Computed values

Nb5Ga (1 1 0) [Cmmm, orthorhombic], outermost layer a half-occupied layer of Ga, subsurface Nb / r2SCAN / outer atoms move out from slab middle (Ga): -0.28 Å